Computed values

## gaseous SiH2Cl, name: chlorosilyl radical
B2GP-PLYP-D3(BJ)//ωB97X-D3(BJ) results
remark: not checked against measurements
vertical ionization energy: 8.80 eV
vertical electron affinity (VEA): 1.02 eV
vertical detachment energy of the anion: 2.40 eV